Crystal & Space group & System & lab value & Functional & Result \\
\hline
BeAlF$_5$ & #85 & - & - & r2SCAN & theoretical density 3.15 g/cm3; formation energy with respect to competing phases 17 meV per atom; cohesive energy E$_c$ 5.38 eV atom⁻¹ \\
RbMg$_2$HTe$_2$ & #123 & - & - & r2SCAN+rVV10 & theoretical density 4.12 g/cm3; cohesive energy E$_c$ 2.88 eV atom⁻¹ \\
CoO2H & Pnnm & no spin & CoO2H (R-3m): density = 4.6 g/cm³ & r2SCAN+U & theoretical density 5.61 g/cm3 \\
strontium metaniobate & #25 & element: Li & - & derived from the filling of voids (a learned potential's choice of filling) & Li insertion capacity 71 mAh/g \\
Mn$_2$WSi & #225 & - & - & HSE06 & calculated energy band gap 0.00 eV \\
Rb$_2$Zn$_3$GeAs$_4$ & #21 & - & - & r2SCAN+rVV10 & atomic volume 24.2 Å³/atom \\
FePtSb$_4$ & #10 & - & - & r2SCAN & atomic volume 22.3 Å³/atom \\
thallium(I) fluoride & #225 & - & formation enthalpy = -326 kJ/mol, or -1.69 eV/atom (NaCl type) & PBE & E$_{form}$ -1.69 eV atom⁻¹ \\